DFT results

KGe3P3 (Pmc21)
functional: DFT (LDA)
calculated band gap: 0.93 eV